Calculated properties

DFT-PBEsol gives Pb at the Na position in ordered Na₀.₅Li₀.₅BaH₃ [Fm-3m] (1 out of 4) a theoretical widest DOS gap near the Fermi level EF of 1.306 eV and a theoretical E_LUMO − E_HOMO of 0.000 eV.